## thermal ALD of RhSi on Si-terminated MnP-type RhSi(011) (axes b < a < c) from RhCl3, then SiH4, doses: 10 Pa for 2 s then 100 Pa for 10 s, with 5 s purges
a mean-field microkinetic model on RPBE//rev-vdW-DF2 (worse than guessing on published processes) results
remark: this model missed its lab check; growth from the precursor alone may be false; some by-products' volatility is assumed; saturation is unsure, as dense layers rebuild the surface; unlimited, CVD-like growth from an endless supply of gas, off the film's composition
net Rh growth per cycle (200 °C): 830 atoms/nm²
net Si growth per cycle (200 °C): 510 atoms/nm²
net Rh growth per cycle (300 °C): 10000 atoms/nm²
net Si growth per cycle (300 °C): 1400 atoms/nm²
net Rh growth per cycle (400 °C): 28000 atoms/nm²
net Si growth per cycle (400 °C): 3200 atoms/nm²

## nickel monoaluminide [Pm-3m], O at a vacancy trap on the Ni sublattice
r2SCAN+rVV10 on rescaled r2SCAN geometries results
remark: not checked against measurements
log10 of the vacancies per host atom needed to trap half of the O (100 °C): -21.1
log10 of the vacancies per host atom needed to trap half of the O (400 °C): -11.5
log10 of the vacancies per host atom needed to trap half of the O (800 °C): -7.0

## reaction TaCl5(g) + 11 SiH2Cl2(g) → TaSi2(s) + 9 SiHCl3(g) + 13/2 H2(g)
optB88-vdW//rev-vdW-DF2 results
remark: this method missed its lab check, putting depositions too far uphill
electronic reaction energy: -1.44 eV
reaction free energy with each gas at 1 bar (200 °C): -2.88 eV
reaction free energy with each gas at 1 bar (300 °C): -3.13 eV
reaction free energy with each gas at 1 bar (400 °C): -3.40 eV

## ionizing collision of an electron with a free CH2SiH3 molecule producing SiH2CH2 + H⁺ + 2e, parent molecule: silylmethyl radical
B2GP-PLYP-D3(BJ)//ωB97X-D3(BJ) results
remark: not checked against measurements
thermochemical threshold energy at 0 K: 15.94 eV

## disilicon dinitride oxide [Cmc21], substitutional Ag on the Si site (AgSi)
G0W0 from r2SCAN + r2SCAN relaxation energies results
remark: less sure for a partly filled d or f shell; the host's gap may be too narrow; a doubtful quasiparticle; not converged with the cell's size; not checked against measurements
transition level above valence band (0/-1): 2.35 eV

## AuNa2Sn3 [P63/mmc], r2SCAN-optimized geometry
r²SCAN results
mean Fermi velocity: 5.54 ×10⁵ m/s

## tetragonal (P42/nmc) ZrO2 with Ti on 6.25% of the cation sites, clamped to the polar phase's (001) plane at -3% biaxial strain, in its own lowest orientation, one quasi-random Zr30Ti2O64 cell
HSE06 on r2SCAN+rVV10 geometries results
remark: not checked against measurements
highest filled level relative to the polar Pca21 film's (aligned at the anions): -0.14 eV
lowest empty level relative to the polar Pca21 film's (aligned at the anions): 0.28 eV

## InGaZnO4 in the amorphous phase, In atom (with a share of the trapped electrons; neighbours O at 2.06, 2.22, 2.28 and 2.31 Å; nearest metal Ga at 2.62 Å; 1.58 Å from the defect) at an O vacancy (charge 0; the missing O was bonded to 2 In and 2 Ga; nearest metals In at 1.6 Å, Ga at 2.0 Å, Ga at 2.4 Å, In at 2.6 Å and Zn at 2.9 Å)
HSE06 ΔSCF on r2SCAN geometries results
remark: not checked against measurements; a learned potential made the glass
core-level In 3d binding-energy shift (relative to its element's mean in the defect-free film): -0.36 eV

## In-doped rocksalt Al0.67Sc0.33N with 12.5% of the cation sites substituted, zero pressure, one Al26Sc16In6N48 SQS
GGA-PBEsol results
remark: the same calculation in HSE06 missed its lab check
computed band gap (counting any defect levels): 1.49 eV

## bare (0001) face of ruthenium, reaction [C6H17N2Si]* + HfCp(NMe2)3 → NMe2* + [C6H17N2Si]Hf(C5H5)(NMe2)2* (HfCp(NMe2)3 = (cyclopentadienyl)tris(dimethylamido)hafnium) at a full inhibitor layer of bis(dimethylamino)dimethylsilane (bound by SiMe2(NMe2)2 → SiC6H17N2* + ½ H2; 1.9 per nm²), supercell area 1.57 nm², p_gas = 10 Pa
transition-state theory on rev-vdW-DF2//r2SCAN+rVV10 results
remark: not checked against measurements; a structure isn't fully relaxed; from a constrained structure, not a true saddle; the final products' energy is unknown; with estimated vibrations
log10 of the net rate per site in s⁻¹, ignoring competing reactions (150 °C): -39.0
log10 of the net rate per site in s⁻¹, ignoring competing reactions (250 °C): -32.9
log10 of the net rate per site in s⁻¹, ignoring competing reactions (350 °C): -28.7

## initially clean Ir(111) after adsorption of 3.9 Cl atoms per nm², reaction Cl(g) → Cl(surface), 0.76 nm² surface cell
rev-vdW-DF2//r2SCAN+rVV10 results
remark: r2SCAN+rVV10 missed its lab check
mean reaction energy (from zero up to this coverage): -3.12 eV

## Ti(CH3)Cp2 adsorbed on Si-terminated C49-TiSi2(021) (axes a < c < b)
rev-vdW-DF2 results
remark: this method missed its lab check; some starts fell apart, so it may be short-lived
formation energy (against Ti(s), CH4(g) and H2(g)): 9.83 eV

## gas-phase dissociative electron attachment e⁻ + BMe2(NEtMe) → BMe(NEtMe)⁻ + CH3
CCSD(T)//ωB97X-D3(BJ) results
remark: not checked against measurements
thermochemical threshold energy at 0 K: 4.32 eV

## N-terminated rock-salt TaN(111) / CsCl-type NiAl(110) junction, stack given from the bottom upwards, 11:8 matched surface cells, coherency strain up to 1.8%, azimuthal misorientation 8° between successive crystals' close-packed rows
PBEsol+SOC + Landauer transport results
remark: the same calculation in r2SCAN missed its lab check on sharp joins of pure metals; an idealized interface
specific resistance: 3.40 fΩ m²
mean electron reflection probability (incident from the lower TaN): 84.8 %
mean electron reflection probability (incident from the upper NiAl): 77.0 %
Landauer conductance per area: 0.2378 ×10¹⁵ S/m²

## 4H-carborundum, substitutional H on the C site (HC), polytype 4H, site C(k), defect charge +1, H off-site after relaxation
HSE06 (partly with r2SCAN force constants) + T-matrix results
remark: not checked against measurements; the defect's scattering is probably a little low; a weak resonance can come from the cell's size; from a small supercell, whose images affect the defect strongly; rough, as an atom is too loosely held to be harmonic
resonant phonon-scattering frequency: 3.5 THz

## Se_ad on free-standing puckered single-layer SnSe
r2SCAN+rVV10 results
remark: not checked against measurements
binding energy of the free neutral atom to the sheet (positive if bound): 2.31 eV

## wurtzite AlN [P63mc], interstitial N, charge 0, spin 1/2, about Cs symmetry, nucleus: Al with 4 N at 1.84 to 1.87 Å, 1.84 Å from the atom with the most spin
PBEsol on HSE06 geometries results
remark: the isotropic part lacks core polarization
isotropic ²⁷Al hyperfine coupling a: -17.4 MHz
axial ²⁷Al hyperfine coupling b (A∥ = a + 2b): -0.75 MHz

## AbA BcB-stacked WS2 bilayer at 0° twist, sites labeled bottom to top, uppercase for anions and lowercase for cations
rev-vdW-DF2 results
remark: not checked against measurements; sensitive to the choice of valence shells
interlayer spacing between the facing atomic planes: 3.052 Å

## gas-phase reaction RuF3 + SiH4 → RuHF2 + SiH3F
ωB97M(2)//PBE0-D3(BJ) results
remark: not checked against measurements
reaction enthalpy at 298 K: -155.9 kJ/mol

## amorphous In-Zn oxide (In:Zn = 5:1), metal with a share of the trapped electrons at an O vacancy (charge 0)
r²SCAN results
remark: such values missed their lab check, which had only other elements; a learned potential made the glass; most sites may ionize in a larger cell; some sites aren't minima in HSE06; some sites include a lasting rearrangement of the glass
size of the quadrupole coupling C_Q of ¹¹⁵In (mean over the 4 sites where it's bonded to 5 O): 234 MHz

## polar Pca2₁ phase of Hf0.5Zr0.5O2 with 12.5 cat.% Sm and compensating vacancies on 3.12% of O sites, zero pressure, one Hf14Zr14Sm4O62 SQS
HSE results
remark: not checked against measurements; the polar phase is strongly distorted
lattice constant a: 5.242 Å
lattice constant b: 5.113 Å
lattice constant c: 5.151 Å

## gaseous W(NH2)3, name: triamidotungsten
ωB97M-V//ωB97X-D3(BJ) results
remark: not checked against measurements; a ground state's spin is unsure
adiabatic ionization energy: 6.24 eV

## a 5-layer stack of WSe2 in AbA BaB CbC BcB CbC stacking, sites lettered from the bottom, anions in capitals
HSE06-D3(BJ) on r2SCAN+rVV10 geometries results
remark: not checked against measurements
electrostatic potential step (vacuum above minus below): 45.5 mV
out-of-plane 2D polarization (positive upward): 0.403 pC/m

## gas-phase reaction SiH3Me + NH3 → SiH2Me(NH2) + H2
ωB97M(2)//PBE0-D3(BJ) results
reaction enthalpy at 298 K: -36.3 kJ/mol

## freestanding Hf0.5Zr0.5O2 membrane with (-111) faces and 5 cation layers, derived from the monoclinic P21/c polymorph, clean surfaces, Hf and Zr occupying alternate lattice planes
r2SCAN+rVV10 results
remark: this method missed its lab check
change from the bulk in the spacing between cation layers 1 and 2 (counted from the surface, mean of both faces): 0.5 %
change from the bulk in the spacing between cation layers 2 and 3 (counted from the surface, mean of both faces): 0.2 %

## Zr3Al3C5 [P63/mmc], r2SCAN structure
GGA-PBEsol results
mean Fermi velocity: 7.58 ×10⁵ m/s

## GaN (wurtzite), Zn content 8.33% and Ti content 8.33% of cation sites, film orientation (0001), 0% biaxial strain, Ga40Zn4Ti4N48 simulation cell, one quasi-random structure
GGA-PBEsol results
remark: not checked against measurements
electromechanical coupling kt²: 1.9 %

## polar Pca2₁ phase of ZrO2 with 12.5 cat.% Ga and compensating vacancies on 3.12% of O sites, film orientation (001), 0% biaxial strain, Zr28Ga4O62 simulation cell, one quasi-random structure
GGA-PBEsol results
remark: not checked against measurements; the polar phase is strongly distorted; linear only in small fields
mean static permittivity (at fixed strain): 35.8
static permittivity normal to the film (at fixed strain): 52.8
static permittivity along the long axis a (at fixed strain): 21.6
static permittivity along b (at fixed strain): 33.2
static permittivity along the polar axis c (at fixed strain): 52.8

## interstitial O in amorphous In-Zn oxide (In:Zn = 1:1), charge -2, as an oxide ion, with O bonded to Zn at 1.94 Å, In at 2.18 Å, In at 2.39 Å, In at 2.47 Å
r²SCAN results
remark: a learned potential made the glass
highest harmonic wavenumber of the defect's atoms, with the host held: 495 cm-1
Bader charge of that O: -1.30 e

## a-Si3N4 slab terminated by NH2 (4.3 nm⁻²) and NH (4.3 nm⁻²), bis(cyclopentadienyl)dihydridomolybdenum adsorbed on a full inhibitor layer of acetylacetone (enol) (bound by Hacac + NH2* → C5H7O2* + NH3; 3.4 per nm²), 1.16 nm² supercell
optB88-vdW//r2SCAN+rVV10 results
remark: not checked against measurements; one patch of a glass that a learned potential made; the slab has a lower form
molecular adsorption energy (negative if bound): -0.82 eV

## Cl2 on defective single-layer MoS2 (unsupported), with 1 in 16 S sites of the top S layer vacant, adsorbed without dissociation, 0.72/nm²
r2SCAN+rVV10 results
remark: not checked against measurements; at best metastable, as a reacted form is lower in r2SCAN+rVV10
adsorption energy (negative if bound): -0.26 eV

## monoclinic zirconium(IV) oxide, substitutional F on the O site (FO), threefold-coordinated O site, +1 charge state
HSE results
distance from F to Zr (the nearest Zr): 2.15 Å
stretching force constant between F and Zr (the nearest Zr): 3.9 eV/Å²
distance from F to Zr (the 2nd nearest Zr): 2.20 Å
stretching force constant between F and Zr (the 2nd nearest Zr): 2.3 eV/Å²
distance from F to Zr (the 3rd nearest Zr): 2.31 Å
stretching force constant between F and Zr (the 3rd nearest Zr): 1.0 eV/Å²